Calculated properties

Task: estimate the LDA result for anatase-phase TiO₂ in which 2 Y and 1 Mo replace Ti atoms in a cell of 16 formula units (energetically preferred among sampled configurations, mechanically free, P1 structure, axes a ≤ b of the anatase parent cell) (remark: not checked against measurements; the cell is polar, so this may be a frozen ferroelectric's response; includes local shifts around the defects).
Answer: polarization P from ionic displacements and formal charges 6.2 μC cm⁻²

Task: estimate the r²SCAN on r²SCAN+rVV10 geometries result for S-site-doped 2H-MoS₂ (P63/mmc) with an atomic ratio N/(S + N) of 1.56% (5.8×10²⁰ cm⁻³) (bulk layered structure, periodically repeated neutral impurities, r2SCAN+rVV10 lattice of the pure host, spin-orbit coupling not included) (remark: not checked against measurements).
Answer: Fermi energy measured down from the top of the valence band in the dopant-free host with as many holes and a uniform neutralizing background 0.320 eV

Q: What does RPBE//r²SCAN+rVV10 give for the reaction AsH3(g) → AsH2* + H* (dissociative adsorption; AsH2 goes to the Ga atom and H to the As atom) at two bonded surface atoms (bare Ga and bare As) on clean GaAs(110), strained by −3.0% in its plane (1.27 nm² cell) (remark: r2SCAN+rVV10 missed its lab check on barriers)?
A: The activation energy from the adsorbed state is 1.11 eV, the transition state energy with respect to the isolated reactants is 1.10 eV and the backward reaction barrier is 0.59 eV.

Task: estimate the binary-encounter-Bethe (BEB) theory on G0W0 levels//ωB97X-D3(BJ) result for gaseous TaCl(OEt) (name: chloro(ethoxo)tantalum) (remark: not checked against measurements; a ground state's spin is unsure; spin-contaminated).
Answer: total electron impact ionisation cross-section at 50 eV 16.3 Å², total electron impact ionisation cross-section at 70 eV 16.9 Å², total electron impact ionisation cross-section at 100 eV 16.2 Å², total electron impact ionisation cross-section at 200 eV 12.7 Å², total electron impact ionisation cross-section at 500 eV 7.37 Å² and total electron impact ionisation cross-section at 1000 eV 4.46 Å²